When a surface Co atom (bonded to 9 Co, and to Co of the adsorbate; level with the adsorbate-free surface's top heavy atom; one of 3 alike) beside the adsorbed product of the step Co(C5H5)(CO)* → Co(C5H5)* + CO* (earlier: CoCp(CO)2 dissociates at its bond to CO) on Co(0001) (clean surface) (1.19 nm⁻² coverage) is calculated with PBEsol ΔSCF on r²SCAN+rVV10 geometries (remark: its lab check passed, but had no case like this; its calibration, in a metal, may not carry over; the product may have lower forms; about the mean of a spin-split line), the core-level Co 2p3/2 binding energy (from the Fermi level, calibrated to one measured line) is 778.34 eV. We ran r²SCAN on r²SCAN+rVV10 geometries on a C atom (bonded to 3 H and C; one of 4 alike) of intact adsorbed SiH2(NEt2)2 on Ru(0001), with a full layer of H in fcc hollows (coverage 0.63 per nm²) (remark: at best metastable, as a reacted form is lower) and found that its Bader charge of C (ground state) is 0.03 e, its Bader charge of C (with the core hole, counting its charge) is -1.10 e, its adsorbate's gain of Bader electrons with the core hole (which overstates the charge transfer) is 0.40 and its range of the initial-state C 1s shifts over the like atoms (highest less lowest) is 0.21 eV. When Na_i in amorphous Hf₄₁Si₁₁N₄₈ (geometry-optimized from the largest cavities, site average) is calculated with r2SCAN (remark: not checked against measurements; a learned potential made the glass), the solution energy (against bulk Na) is 0.47 eV. We ran r²SCAN + T-matrix and Boltzmann transport on Fe_Ga in ZnInGaO₄ (#160) (ordered structure, neutral charge state, 5 unpaired electrons, defect concentration 1×10²⁰ cm⁻³) (remark: this method missed its lab check; leaves out scattering by the defect's spin or reorientation; the real, disordered material conducts heat much less well) and found that its mean phonon-defect scattering rate from the force-constant change alone (0.5 THz) is 0.00073 ns⁻¹. We ran r2SCAN on Te_Si at the perfect screw dislocation in Si (#227) (Burgers vector 1/2⟨110⟩, line along ⟨110⟩, core structure: glide set, reconstructed with a double period, one defect per 15.4 Å of line) (remark: not checked against measurements) and found that its transition level above the bulk valence band (+1/0, at the core) is 0.33 eV, its transition level above the bulk valence band (+2/+1, in the bulk) is 0.42 eV and its transition level above the bulk valence band (+1/0, in the bulk) is 0.67 eV. We ran r²SCAN+rVV10 on a surface O atom (bonded to H and Zn, and to Zn of the adsorbate; 0.6 Å above the adsorbate-free surface's top heavy atom) beside the adsorbed product of the step O-ZnEt* + N2O → O-Zn(OEt)* + N2 (earlier: ZnEt2 binds at O-H and loses Et as C2H6) on ZnO(0001) (wurtzite, hydroxylated, 5.6 bridging OH/nm²) (0.92 nm⁻² coverage) (remark: the slab has an unscreened polarization field; the product may have lower forms) and found that its bond length O-H is 0.96 Å, its bond length O-Zn is 1.98 Å and its bond length O-Zn (to the adsorbate) is 1.97 Å. We ran r²SCAN+rVV10//rev-vdW-DF2 on Ta(HI)NI₃ adsorbed on the nitrogen-terminated (101̄1) face of epsilon-phase TaN (remark: the same calculation in rev-vdW-DF2 missed its lab check; some starts fell apart, so it may be short-lived) and found that its formation energy (against Ta(s), HI(g), NH3(g) and H2(g)) is -8.30 eV. When isolated Sc atom on free-standing monolayer h-BN with a four-atom hole (one N and its 3 neighbours) passivated by one H on each of its 6 rim atoms is calculated with r²SCAN+rVV10 (remark: not checked against measurements; a trap on the path costs more to leave), the barrier to pass through the sheet from where it lands is 0.75 eV. When the aqueous cleavage of the Ge-Si bond of GeH(OH)2-SiH3 (a cluster model of SiGe) by OH⁻ with N(CH3)4⁺ (3 further explicit waters, etchant at 1 mol/L, its parts already together, associative path) is calculated with r²SCAN-D4/SMD//B3LYP-D4 (remark: this method missed its lab check), the Gibbs energy of the reactant complex relative to the separated reactants (25 °C) is -3.9 kJ/mol, the Gibbs energy of the first transition state relative to the separated reactants (Ge-O forms and 2 H transfers, 25 °C) is 22.6 kJ/mol, the Gibbs energy of the first intermediate relative to the separated reactants (adduct, 25 °C) is 8.3 kJ/mol, the Gibbs energy of the second transition state relative to the separated reactants (Ge-Si breaks, 25 °C) is 74.3 kJ/mol, the Gibbs energy of the second intermediate relative to the separated reactants (with the bond broken and a new group on the center, 25 °C) is 66.3 kJ/mol and the Gibbs energy of the third transition state relative to the separated reactants (H transfer, 25 °C) is 59.1 kJ/mol. When the B_Al–C_N complex in wurtzite AlN (#186) (charge +2, spin 1/2, about Cs symmetry, nucleus: N with 4 Al at 1.86 to 1.93 Å, 3.32 Å from the atom with the most spin, mean of 2 alike) is calculated with HSE06, the isotropic ¹⁴N hyperfine coupling a is 4.19 MHz, the axial ¹⁴N hyperfine coupling b (A∥ = a + 2b) is 1.37 MHz, the net spin on the atom (in its Voronoi cell) is 0.024 electrons, the net s spin on the atom (in its PAW sphere) is 0.002 electrons and the net p spin on the atom (in its PAW sphere) is 0.017 electrons. When F on O's site in alpha-quartz GeO2 (P3121) (net spin 0 μB at charge +1 and 1 μB at charge 0) is calculated with r2SCAN (remark: one charge is never the lowest (negative U); such values missed their lab check), the relaxation energy (charge +1, from the geometry of charge 0) is 2.27 eV. We ran LAK ΔSCF on r²SCAN geometries on an O atom (of a hydroxyl; neighbours Ga at 1.87 Å (which has 5 O), Ga at 1.98 Å (5 O); H at 0.980 Å; 0.98 Å from the defect) at interstitial H (charge +1; as a hydroxyl; nearest metals Ga at 2.4 Å, Zn at 2.5 Å, Ga at 2.6 Å, Ga at 3.0 Å and Ga at 3.1 Å) in amorphous Ga-Zn-O with Ga:Zn = 2:1 (remark: a learned potential made the glass; without the cell's charged background, about 0.2 eV higher per unit of positive charge) and found that its core-level O 1s binding-energy shift (relative to its element's mean in the defect-free film) is 1.48 eV. When an O atom (bonded to 2 Ga and 1 Zn; 2.51 Å from the defect) at an O vacancy (charge +2; the missing O was bonded to 3 Ga; nearest metals Ga at 2.2 Å, Ga at 2.5 Å, Ga at 2.6 Å, Ga at 3.1 Å and Zn at 3.1 Å) in amorphous Ga-Zn oxide (Ga:Zn = 5:1) is calculated with r2SCAN (remark: such values missed their lab check; a learned potential made the glass), the quadrupole coupling C_Q of ¹⁷O is 6.57 MHz and the field-gradient asymmetry η is 0.36. We ran rev-vdW-DF2 on the band of the antisymmetric Ga-N stretch of NH bonded to three Ga (11 modes per cell) on GaN(10-10), with one F on each top Ga and one H on each top N (1.0 nm² supercell) and found that its mean length of the stretching bonds is 1.947 Å. We ran HISS on an O vacancy near the interface of amorphous Y2O3 on amorphous SiO2 (0.7 Å into the amorphous Y2O3 from interface 1, at a site bonded to 1 Si + 3 Y) (remark: one site in one model; a nearby site is lower; a lower state of another sort isn't counted; the same calculation in HSE06 missed its lab check) and found that its transition level above valence band of amorphous Y2O3 (+1/0) is 2.90 eV. When (Ca, Ta) co-doped monoclinic Hf₀.₅Zr₀.₅O₂ (P21/c) with 3.12% Ca and 6.25% Ta on the cation sites (fully relaxed Zr₁₅Hf₁₄Ta₂CaO₆₄ supercell, one special quasi-random structure) is calculated with r²SCAN+rVV10 (remark: not checked against measurements), the shortest edge of the pseudocubic cell is 5.105 Å, the middle edge of the pseudocubic cell is 5.208 Å and the longest edge of the pseudocubic cell is 5.270 Å. When GaInSSe₂ monolayer (α-In₂Se₃ type, Se-Ga-S-In-Se bottom to top) (reversed polarity (4-fold metal at top), cell clamped to the polar one (4-fold metal at bottom)) is calculated with LDA (remark: not checked against measurements), the energy relative to the polar form is 486.70 meV per 5-atom cell and the electrostatic potential step (vacuum above minus below) is 1.198 V. We ran r²SCAN with HSE06 band edges on interstitial W in rutile MgF2 (P42/mnm) (remark: a lower state may be missing; spin-orbit coupling matters here, and is left out; less sure for a partly filled d or f shell; an unsure finite-size correction; the carriers may be the host's own; a charge may not be stable; the host's gap may be too narrow) and found that its transition level above valence band (+5/+4) is 1.31 eV and its transition level below conduction band (+5/+4) is 8.16 eV. We ran HSE06 ΔSCF on a Ge atom (bonded to 3 Si at 2.40 to 2.55 Å; 2.0 Å from the defect's centre; 7.3 Å into the Si0.75Ge0.25 from the interface) at a Ge vacancy (charge 0; 6.3 Å into the Si0.75Ge0.25 from the interface) in a stack of SiO2 on Si0.75Ge0.25(001) strained to Si (remark: atoms' shifts narrowly missed their lab check; one small model of the interface; the alloy is an ordered stand-in; not converged with the cell's size) and found that its core-level Ge 2p binding-energy shift (relative to the same atom without the defect) is -0.18 eV. When the step in which adsorbed Al(C₂H₅)₃Cl and adsorbed RuCl(CO)₃ react to give adsorbed Al(C₂H₅)₂Cl and adsorbed Ru(C₂H₅)Cl(CO)₃ on Al/Ru-terminated RuAl(110) is calculated with harmonic transition-state theory on r²SCAN+rVV10//rev-vdW-DF2 (remark: the same calculation in rev-vdW-DF2 missed its lab check on barriers; a ligand is bound by another atom than usual; a lower path, on which other bonds change too, may exist; the barrier may be far too high, as the path may not begin at the reactant's lowest pose; only an estimate, as no saddle converged; the slab's lower magnetic state isn't used), the log10 of the backward rate constant in s⁻¹ (300 °C, per site at unit coverages) is -15.9. When a lone Sb ad-atom on Rh(111) (adsorbed without reacting with the surface) is calculated with r²SCAN+rVV10 (remark: this method missed its lab check; the slab's magnetism may be an artefact), the binding energy against the free atom (positive if bound) is 4.77 eV. When a Ga atom (bonded to 4 O at 1.82 to 1.92 Å) in amorphous In-Ga-O with In:Ga = 1:5 (pristine, quenched model 4) is calculated with LAK on r²SCAN geometries (remark: such values missed their lab check; a learned potential made the glass), the quadrupole coupling C_Q of ⁷¹Ga is 24.6 MHz. We ran PBEsol on r²SCAN geometries on Be diffusing by the vacancy mechanism in TaSi₂ (#180) (occupying the Si lattice site, associated with a missing Si atom) (remark: the same calculation in r2SCAN missed its lab check) and found that its activation energy of diffusion at a fixed vacancy concentration is 0.99 eV. When the C_Si–F_O complex in α-quartz SiO₂ (#154) (μ_tot(q = 0) = 1 μB, μ_tot(q = -1) = 0 μB, q = -1 in a metastable atomic configuration) is calculated with HISS + one-dimensional multiphonon theory with HSE06 coupling (remark: it has rearranged away from the named sites; such values missed their lab check badly, and real capture can be far faster), the direct multiphonon capture cross-section at 300 K (electron capture at charge 0) is 3.1e-14 cm².